First-principles data

Q: What does DFT-PBE give for the point defect Hf_{i}^0 in monoclinic hafnium zirconium oxide (HfZrO4) [Pc, no. 7] (24-atom cell)?
A: The largest atomic shift in the host crystal is 0.283 Å.